Calculated properties

formula & symmetry & case & theory & remark & result \\
\hline
YNb3Se6 (0001) & P6322, hexagonal & - & RPBE & - & adsorption energy of O by RPBE -0.61 eV; adsorption energy of CO by RPBE -0.76 eV; adsorption energy of O less that of CO by RPBE 0.15 eV \\
Pd3Au2Hg2Cd4 (010) & Cmmm, orthorhombic & - & RPBE & relaxed again to a b axis 6% longer than its try's & adsorption energy of O by RPBE 2.68 eV \\
NbCuAg & P-6m2, hexagonal & - & RPBE & - & adsorption energy of O by RPBE -1.04 eV \\
CoPdPt (0001) & P3m1, trigonal & slab: large & RPBE & - & adsorption energy of O by RPBE 2.05 eV \\
TaAgAl (001) & P4/nmm, tetragonal & - & RPBE & - & adsorption energy of O by RPBE 1.53 eV \\
L12 PtCu3 (111) & - & - & RPBE & - & adsorption energy of O by RPBE 1.18 eV \\
Pt4Cu2ZnAl & P4/mmm & (112) surface & RPBE & - & adsorption energy of O by RPBE 0.57 eV \\
Pt & Fm-3m & (111) surface & RPBE & - & adsorption energy of O by RPBE 1.50 eV; adsorption energy of CO by RPBE -1.42 eV; adsorption energy of O less that of CO by RPBE 2.92 eV \\